| crystal | space group | system | theory | remark | result |
|---|---|---|---|---|---|
| cubic CeO2 | - | Ir incorporated on the Ce sublattice | r²SCAN | this charge state isn't settled | r_min(Ir–O), charge state q = +3 1.85 Å; magnitude of the Ir displacement from its lattice site for defect charge +3 0.28 Å; r_min(Ir–O), charge state q = +2 1.94 Å; magnitude of the Ir displacement from its lattice site for defect charge +2 0.22 Å; r_min(Ir–O), charge state q = 0 2.09 Å; magnitude of the Ir displacement from its lattice site for defect charge 0 0.01 Å |
| tausonite (SrTiO3) | - | Ir incorporated on the Sr sublattice | r²SCAN | - | r_min(Ir–O), charge state q = +5 1.71 Å; magnitude of the Ir displacement from its lattice site for defect charge +5 0.93 Å; r_min(Ir–O), charge state q = +3 1.94 Å; magnitude of the Ir displacement from its lattice site for defect charge +3 0.98 Å; r_min(Ir–O), charge state q = +2 1.94 Å; magnitude of the Ir displacement from its lattice site for defect charge +2 1.04 Å |
| rhombohedral Pb2ZrTiO6 | R3m, rhombohedral | Ir incorporated on the Ti sublattice | DD-RSH-CAM | - | r_min(Ir–O), charge state q = +5 1.83 Å; magnitude of the Ir displacement from its lattice site for defect charge +5 0.18 Å; r_min(Ir–O), charge state q = +3 1.84 Å; magnitude of the Ir displacement from its lattice site for defect charge +3 0.20 Å; r_min(Ir–O), charge state q = +2 1.85 Å; magnitude of the Ir displacement from its lattice site for defect charge +2 0.16 Å |